First-principles data

r2SCAN meta-GGA predicts that an O atom (bonded to 3 In; 3.97 Å from the defect) at an O vacancy with one H 2.9 Å away (charge -1; as H on metal; the missing O was bonded to 1 In and 2 Ga; the metals nearest to the vacant site are Ga at 1.4 Å, Ga at 1.6 Å, In at 2.2 Å, Ga at 2.8 Å and Ga at 3.5 Å) in In-Ga-Zn oxide (amorphous, 2:3:1 metal atomic ratio) (remark: not checked against measurements; a learned potential made the glass; metals trap two of the electrons, and in HSE06 such forms are almost never as stable as charge +1; without the cell's charged background, about 0.2 eV higher per unit of positive charge; with the core hole its sign may differ) has an initial-state O 1s core-level shift (CLS) from the mean O binding energy in the defect-free film of -0.42 eV and an initial-state ΔBE(O 1s) vs. the same atom without the defect of 0.02 eV.
PBEsol on rescaled r2SCAN geometries predicts that a substrate-free layer, 2.43 nm thick, parallel to the (010) plane of HfSi₂ (space group Cmcm) (16 atomic layers, both faces Si-terminated and cut 2.10 Å above the next Hf layer) (remark: this method missed its lab check on elements' work functions) has an electron work function of 5.27 eV.
ωB97X-D3(BJ) predicts that the barrier-top structure of the gas-phase ligand exchange ReCl₅ + SiH₃N(CH₃)₂ → Re(N(CH₃)₂)Cl₄ + SiH₃Cl (triplet path) has a bond-breaking Re···Cl distance of 2.47 angstrom, a Mayer bond order for the Re-Cl bond being cleaved of 0.55, a bond-breaking Si···N distance of 2.11 angstrom, a Mayer bond order for the Si-N bond being cleaved of 0.51, a d(Re–N) of the forming bond of 2.08 angstrom and a Mayer bond index for the forming Re-N bond of 0.72.
r2SCAN meta-GGA predicts that an O atom (bonded to 4 In at 2.15 to 2.28 Å) in amorphous indium zinc oxide with an atomic In:Zn ratio of 2:1 (defect-free, quenched sample 4) (remark: such values missed their lab check; a learned potential made the glass) has a NQCC C_Q for ¹⁷O of 1.68 MHz and an EFG asymmetry parameter η of 0.52.